Calculated properties

Q: What does r²SCAN give for Gd3Y3Fe23 (R3m)?
A: The surface energy γ of the lowest-energy face in its most stable termination is 1.40 J/m2.

Task: estimate the r²SCAN result for Sc2S (P4/nmm).
Answer: surface energy γ of the lowest-energy face in its most stable termination 0.57 J/m2

Q: What does GGA-PBEsol give for delta-HfN?
A: The surface energy γ of the lowest-energy face in its most stable termination is 1.66 J/m2 and the Φ (lowest-energy face, lowest-energy termination) is 2.33 eV.

Task: estimate the r²SCAN result for ScZrAs2 (I4_1/amd).
Answer: surface energy γ of the lowest-energy face in its most stable termination 0.73 J/m2 and Φ (lowest-energy face, lowest-energy termination) 3.69 eV

Q: What does r²SCAN give for Sc5AsSe4 (Immm)?
A: The surface energy γ of the lowest-energy face in its most stable termination is 0.53 J/m2 and the Φ (lowest-energy face, lowest-energy termination) is 3.15 eV.

Q: What does GGA-PBEsol give for YZrSb (I4/mmm)?
A: The surface energy γ of the lowest-energy face in its most stable termination is 0.89 J/m2 and the Φ (lowest-energy face, lowest-energy termination) is 4.16 eV.

Q: What does r²SCAN give for Sc3Ni2Ga9 (Immm)?
A: The surface energy γ of the lowest-energy face in its most stable termination is 1.02 J/m2 and the Φ (lowest-energy face, lowest-energy termination) is 4.29 eV.

Task: estimate the r²SCAN result for rock-salt ScP (Fm-3m).
Answer: surface energy γ of the lowest-energy face in its most stable termination 0.84 J/m2 and Φ (lowest-energy face, lowest-energy termination) 4.39 eV

Task: estimate the r²SCAN+rVV10 result for BaPt2 (Fd-3m).
Answer: surface energy γ of the lowest-energy face in its most stable termination 1.00 J/m2 and Φ (lowest-energy face, lowest-energy termination) 2.05 eV

Q: What does r²SCAN give for Sc2CO (R-3m)?
A: The surface energy γ of the lowest-energy face in its most stable termination is 1.29 J/m2 and the Φ (lowest-energy face, lowest-energy termination) is 3.30 eV.

Task: estimate the r²SCAN result for Mg3Rh3Sb (R-3m).
Answer: surface energy γ of the lowest-energy face in its most stable termination 0.80 J/m2 and Φ (lowest-energy face, lowest-energy termination) 4.25 eV

Q: What does r²SCAN give for CuZr4Se8 (F-43m)?
A: The surface energy γ of the lowest-energy face in its most stable termination is 0.40 J/m2 and the Φ (lowest-energy face, lowest-energy termination) is 4.70 eV.

Task: estimate the r²SCAN+rVV10 result for YPd3Al2 (Imma).
Answer: surface energy γ of the lowest-energy face in its most stable termination 1.63 J/m2

Q: What does r²SCAN give for ThCu4Au (F-43m)?
A: The surface energy γ of the lowest-energy face in its most stable termination is 1.45 J/m2 and the Φ (lowest-energy face, lowest-energy termination) is 2.78 eV.

Q: What does r²SCAN+rVV10 give for InTa2Se4 (Imm2)?
A: The surface energy γ of the lowest-energy face in its most stable termination is 0.19 J/m2.

Task: estimate the r²SCAN result for Sc5SiSe4 (I4/m).
Answer: surface energy γ of the lowest-energy face in its most stable termination 0.61 J/m2 and Φ (lowest-energy face, lowest-energy termination) 3.12 eV